NaIrIn3 (Cmmm), 193Ir Mössbauer spectrum by r²SCAN -> Ir quadrupole splitting -1.38 mm/s, electric field gradient Vzz at Ir -8.03 ×10²¹ V/m², Ir quadrupolar asymmetry parameter ηQ 0.86
trigonal Cd3Te2S (P3m1) by r2SCAN+rVV10 -> single-axis rms displacement u_rms (Cd, 0 K) 0.049 Å, single-axis rms displacement u_rms (Te, 0 K) 0.043 Å, single-axis rms displacement u_rms (S, 0 K) 0.055 Å
orthorhombic barium titanate, point defect Cl(O), crystallographic site 4e, x/a = 0.5, y/b = 0.24, z/c = 0.27 by DD-RSH-CAM (remark: further charges may be stable; By its imaginary polar vibration the perfect crystal would distort at 0 K, and these numbers are for the undistorted form) -> donor ionization energy (0/+) 1.20 eV
orthorhombic Ca5Pt2Au2 (Cmce) by r²SCAN -> electric field gradient Vzz at Pt -17.2 ×10²¹ V/m², Pt quadrupolar asymmetry parameter ηQ 0.12, electric field gradient Vzz at Au 1.29 ×10²¹ V/m², Au quadrupolar asymmetry parameter ηQ 0.32, magnitude of e²qQ/h at the Au site 17.1 MHz, Au NQR frequency ν_NQR (highest line) 8.69 MHz